formula & functional & remark & ΔE (surface-bond-breaking vs lowest-energy intact configuration) [eV] \\
\hline
Ni cluster of 5 atoms on β-Si$_{3}$N$_{4}$(10$\bar{1}$0) carrying 4.5 NH$_{2}$/nm² and 4.5 NH/nm² & r2SCAN+rVV10 & this method missed its lab check; reactions weren't searched for, so a lower one may exist & -0.87 \\